Simulation summary

compound & space group & system & theory & remark & result \\
\hline
amorphous ternary oxide containing indium and gallium in a mole ratio of 2 to 1 & - & O atom (bonded to 3 In and 1 Ga; 3.93 Å from the defect) at an O vacancy (charge 0; the missing O was bonded to 4 In; nearest metals In at 1.7 Å, In at 1.9 Å, In at 2.3 Å, In at 2.4 Å and Ga at 3.5 Å) & HSE06 on r²SCAN geometries & such values missed their lab check; a learned potential made the glass; it may ionize in a larger cell & quadrupole coupling C_Q of ¹⁷O -2.48 MHz \\
ordered GeSe$_{0.25}$S$_{0.75}$ & P$\bar{1}$ & Nb incorporated on the Ge sublattice (Nb$_{Ge}$), an ordered alloy, on the 2i site with 3 S neighbours at a mean 2.44 Å & DD-RSH-CAM & - & lowest stable charge -1 e \\
2H-AlN & - & Ti–Zr defect pair (Ti$_{Al}$–Zr$_{Al}$), charge -1, spin 1/2, about Cs symmetry, nucleus: N with 3 Al at 1.87 to 1.89 Å, 1 Ti at 2.09 Å and 1 Zr at 2.59 Å, 2.59 Å from the atom with the most spin & r²SCAN on HSE06 geometries & the ground state is unsure & net spin on the atom (in its Voronoi cell) 0.046 electrons \\
beta-Ga$_{2}$O$_{3}$ & - & interstitial As atom (As$_{i}$), charge +5 & DFT-PBEsol & - & on-site force constant of As (softest direction) 29.5 eV/Å²; on-site force constant of As (intermediate direction) 30.2 eV/Å²; on-site force constant of As (stiffest direction) 41.2 eV/Å² \\
sapphire (Al$_{2}$O$_{3}$) & - & Ge–Si defect pair (Ge$_{Al}$–Si$_{Al}$), charge -1, spin 1/2, about C3 symmetry, nucleus: O with 4 Al at 1.87 to 1.99 Å, 2.81 Å from the atom with the most spin, mean of 3 alike & PBEsol on HSE06 geometries & this charge is never the stable one & isotropic ¹⁷O hyperfine coupling a -60.6 MHz; axial ¹⁷O hyperfine coupling b (A∥ = a + 2b) -5.62 MHz; quadrupole coupling eQVzz/h of ¹⁷O 2.25 MHz; net spin on the atom (in its Voronoi cell) 0.054 electrons \\
hydroxylated (0001) slab of wurtzite ZnO (bridging OH: 5.6 nm⁻²) & - & C atom (in C5H13InNO; bonded to 3 H and N; one of 2 alike) of the adsorbed product of the step O-InMe(dmp)* + H2O → O-In(OH)(dmp)* + CH4 (earlier: InMe2(dmp) binds at O-H and loses Me as CH4; dmp = 3-dimethylaminopropyl), coverage 0.92 per nm² & HSE06 ΔSCF on r²SCAN+rVV10 geometries & its lab check passed, but had no case like this; the slab has an unscreened polarization field; the slab's own field lowers the top's lines by roughly 0.2 eV against the substrate's; the product may have lower forms & core-level C 1s binding energy (from the vacuum level of the adsorbate-free surface, calibrated to one measured line) 289.35 eV \\
SiO$_{2}$(101) (α-cristobalite, 4.9 single silanols/nm²) & - & band of the umbrella of CH3 bonded to Si (3 modes per cell) at the reacting site before the step O-SiMe3* + SiCl4 → O-SiCl3* + SiMe3Cl (earlier: SiMe3(NMe2) binds at O-H and loses NMe2 as HNMe2), 1.6 nm² cell & HSE06-D3(BJ) & not checked against measurements & infrared intensity (per cell, field normal to the surface) 21 km/mol \\
zinc blende GaP & - & Cd–vacancy defect pair (Cd$_{Ga}$–V$_{Ga}$), charge -2, atom: Ga with 4 P at 2.36 to 2.63 Å, 3.5 Å from the defect & PBEsol ΔSCF on r²SCAN geometries & such values missed their lab check, which had only other elements; one k-point can split like atoms by about 0.3 eV & core-level Ga 2p binding-energy shift (relative to the perfect crystal) -0.25 eV \\
Si$_{2}$N$_{2}$O & Cmc2$_{1}$ & Fe incorporated on the Si sublattice (Fe$_{Si}$), net spin 3 μB at charge +1 and 4 μB at charge 0 & DD-r²SCAN & the spin is unsure & mass-weighted displacement ΔQ between the charge states (+1/0) 1.19 amu^½ Å; largest displacement of an atom between the charge states (+1/0) 0.11 Å \\
O2 adsorbed on hydroxylated monoclinic ZrO2(-111), with 2.3 terminal OH, 2.3 bridging OH and 2.3 H2O per nm² & - & coverage 0.75 per nm², intact & r²SCAN+rVV10 & not checked against measurements & adsorption energy (negative if bound) -0.23 eV \\
reaction AlH3(N(CH3)3)* → AlH3* + N(CH3)3* on Ru(0001) precovered with 1.3 hfac per nm² & - & 1.59 nm² cell, hfac: hexafluoroacetylacetonate & r²SCAN+rVV10//rev-vdW-DF2 & the same calculation in rev-vdW-DF2 missed its lab check on clean surfaces' barriers & energy of the transition state relative to the gas-phase reactant -3.14 eV \\
Si(100)-(2×1):H with H–Si–Si–H dimers & - & C atom (in C4H12N2Sb; bonded to 3 H and N; one of 4 alike) of the adsorbed product of the step Si-H* + Sb(NMe2)3 → Si-Sb(NMe2)2* + HNMe2, coverage 0.85 per nm² & r²SCAN+rVV10 & the product may have lower forms & shortest bond length C-H 1.09 Å; longest bond length C-H 1.10 Å; bond length C-N 1.45 Å; height above the adsorbate-free surface's top heavy atom 3.4 Å \\
RuAl & Pm$\bar{3}$m & random substitution of aluminum by rhenium, 2.8 per 100 lattice sites, or 6% of the Al sites & DFT-PBEsol & - & density of states at the Fermi level 0.72 states/(eV atom) \\
reaction Co(Me-amd)2(g) + 7/4 SiH(CH3)3(g) → Co(s) + 7/4 Si(CH3)3(N(C(CH3)(NCH3))(CH3))(g) + 1/4 N2(g) + CH4(g) & - & Me-amd: N,N'-dimethylacetamidinate & RPBE//rev-vdW-DF2 & this method missed its lab check, putting depositions too far uphill & electronic reaction energy -2.35 eV; reaction free energy with each gas at 1 bar (200 °C) -2.23 eV; reaction free energy with each gas at 1 bar (300 °C) -2.23 eV; reaction free energy with each gas at 1 bar (400 °C) -2.23 eV \\
layered hexagonal (held flat) AlN with Mg on 8.33% of the cation sites and Hf on 8.33% of the cation sites & - & clamped to the wurtzite phase's (0001) plane at 0% biaxial strain, one quasi-random Al40Mg4Hf4N48 cell & DFT (r2SCAN) & not checked against measurements & energy relative to the wurtzite film 328.9 meV per formula unit \\
Cu & Fm-3m & randomly placed Mg atoms on Cu sites, 12.0 per 100 lattice sites & DFT-PBEsol & - & density 8.13 g/cm³; volume change from the perfect crystal with as many sites (uncertain by 0.5 points or more) 6.6 % \\
Rh(acac)(cod)/HCOOH thermal ALD process for Rh on Rh(211) & - & doses: 10 Pa for 2 s then 100 Pa for 10 s, with 5 s purges, acac: acetylacetonate, cod: 1,5-cyclooctadiene & a mean-field microkinetic model on r²SCAN+rVV10//rev-vdW-DF2 (worse than guessing on published processes) & this model missed its lab check; every site acts as a step edge in the model; the precursor already loosens a ligand as it lands; the model has no sink for the precursor's carbon, so any that stays limits growth; the slab's lower magnetic state isn't used; self-limited growth, with solid C favoured & net Rh growth per cycle (300 °C) 0.16 atoms/nm² \\
bare Mo(110) & - & one impact of a neutral 50 eV Ar atom, incident at 55° from the normal, on a line that passes 1.28 Å from Mo at the top and 1.59 Å from Mo at the top, slab at 0 K, depths below the host's highest atom, negative above it & r²SCAN molecular dynamics & one trajectory, not a mean & gain in potential energy (at 0.8 fs) -0.03 eV; gain in potential energy (at 5 fs) -0.03 eV; gain in potential energy (at 9.2 fs) -0.02 eV; gain in potential energy (at 13.4 fs) 0.08 eV; gain in potential energy (at 17.6 fs) 0.35 eV; gain in potential energy (at 21.8 fs) 0.82 eV \\
non-crystalline In–Ga–Zn oxide with [In]:[Ga]:[Zn] = 3:2:1 & - & H atom (of a hydroxyl; nearest O at 0.983 and 1.74 Å; its O has Zn at 1.93 Å (which has 4 O), Zn at 1.94 Å (4 O)) at interstitial H (charge +1; as a hydroxyl; nearest metals Zn at 2.4 Å, Ga at 2.5 Å, Zn at 2.5 Å, In at 2.9 Å and In at 3.1 Å) & DFT (r2SCAN) & such values missed their lab check, which had only other elements; a learned potential made the glass & quadrupole coupling C_Q of ²H 0.231 MHz; field-gradient asymmetry η 0.09 \\
wurtzite GaN & P6$_{3}$mc & Sn–vacancy defect pair (Sn$_{Ga}$–V$_{Ga}$), charge 0, spin 1, about Cs symmetry, nucleus: Ga with 4 N at 1.92 to 1.96 Å, 1.92 Å from the atom with the most spin, mean of 2 alike & hybrid DFT (HSE06) & the isotropic part lacks core polarization & principal ⁶⁹Ga hyperfine value (smallest in size) -50.9 MHz; principal ⁶⁹Ga hyperfine value (middle in size) -52.2 MHz; principal ⁶⁹Ga hyperfine value (largest in size) -52.4 MHz \\
H$_{3}$PO$_{4}$-mediated Hf–O bond scission in the HfO$_{2}$ model cluster Hf(OH)$_{3}$-OHf(OH)$_{3}$ in water & - & 1 further explicit water, etchant at 1 mol/L, a path on which the metal first binds the new group & LC-ωPBE-D3(BJ)/SMD//B3LYP-D4 & this method missed its lab check; in ωB97M-V/SMD it lies below a neighboring minimum, so is no barrier from that side; includes the metal's uptake of water; the metal may hold too few waters; forms with a further bridge, which can be much lower, were left out & Gibbs energy of the first transition state relative to the separated reactants (Hf-O forms, 25 °C) -51.9 kJ/mol \\
hexagonal La2O3 & P-3m1 & Al on La's site next to F on O's site, charge 0, spin 1/2, on the O site with 6 La at a mean 2.73 Å, about C1 symmetry, nucleus: F with 5 La at 2.56 to 2.91 Å and 1 O at 2.94 Å, part of the defect, 2.72 Å from the atom with the most spin & hybrid DFT (HSE06) & the cell is far too small for this state & net spin on the atom (in its Voronoi cell) 0.002 electrons \\
layer of adsorbed dimethylacetamidinate ligands on the Al-terminated (10$\bar{1}$1) facet of Ni$_{2}$Al$_{3}$ & - & 1.21 nm² cell, Me-amd: N,N'-dimethylacetamidinate & r²SCAN+rVV10//rev-vdW-DF2 & not checked against measurements; a forced packing, past saturation & mean formation energy per adsorbate (5.0 per nm², against CH4(g), NH3(g) and H2(g)) 4.23 eV \\
baddeleyite-type HfO$_{2}$ & - & La–Cu defect pair (La$_{Hf}$–Cu$_{i}$), charge -2 & DFT (r2SCAN) & such values missed their lab check, which had only other elements; the frozen core may make Hf's shifts 10 to 20% too large & initial-state Hf 4f binding-energy shift from the perfect crystal (one atom 2.7 Å from the defect's centre, the lower in value of 2 sorts there) -0.73 eV; initial-state Hf 4f binding-energy shift from the perfect crystal (one atom 2.7 Å from the defect's centre, the higher in value of 2 sorts there) -0.44 eV; initial-state Hf 4f binding-energy shift from the perfect crystal (one atom 2.8 Å from the defect's centre) -0.70 eV; initial-state Hf 4f binding-energy shift from the perfect crystal (one atom 3.9 Å from the defect's centre) -0.76 eV; initial-state Hf 4f binding-energy shift from the perfect crystal (one atom 5.3 Å from the defect's centre) -0.61 eV \\